Simulation summary

The (10-3) surface plane of LiSiBO4 in Pc was studied in DFT (r2SCAN), where its E_surf equals 1.1 J/m2.
The (001) surface plane of Al10Co3Fe7 in P4/mmm was studied in DFT (r2SCAN), where its E_surf equals 2.6 J/m2.
The (121) surface plane of TaCs9As8I6 in P4 was studied in r²SCAN+rVV10 (remark: perhaps lowered by a distortion), where its E_surf equals 0.2 J/m2.
Within DFT (r2SCAN), the (011) surface of MnFe3Al in P21/c is found to have an E_surf of 1.9 J/m2.